Formula  Case  Method  Remark  Result
amorphous Si3N4 surface terminated with 4.3 NH2 and 4.3 NH per nm²  etch step (*N)3SiF + HCl(g) → (*N)2SiClF + *NH (HCl breaking the Si-N back bond), at the Si that starts bonded to F at 1.61, N at 1.74, N at 1.74 and N at 1.75 Å, whose 1.74 Å bond breaks, 1.16 nm² cell  transition-state theory on HSE06-D3(BJ)//r2SCAN+rVV10 with a CCSD(T) cluster correction  r2SCAN+rVV10 missed its lab check on barriers; a higher saddle may lie on the way; a proton is already shared or passed in the adsorbed state; its edge-sharing tetrahedra may be unusually reactive; one patch of a glass that a learned potential made; one site of one small amorphous model; the saddle covers only a later part of the step; the surface is metastable, as it has a lower form  log10 of the elementary-step rate constant in s⁻¹ from the adsorbed state at T = 25 °C -27.5; log10 of the elementary-step rate constant in s⁻¹ from the adsorbed state at T = 250 °C -10.2; log10 of the elementary-step rate constant in s⁻¹ from the adsorbed state at T = 600 °C -1.0
monoclinic Ga2O3  Ga-site Co (Co(Ga)), on the Ga site with 6 O neighbours at a mean 2.00 Å, net spin 0 μB at charge 0 and 1 μB at charge -1, in a metastable form at charge -1  HISS + one-dimensional multiphonon theory with HSE06 coupling  the spin is unsure; a lower electronic state was found; a real capture probably passes through an excited state; the host also self-traps holes; other routes probably dominate; such values missed their lab check badly, and real capture can be far faster  direct MPE hole capture cross section at 300 K (initial charge -1) 9.6e-22 cm²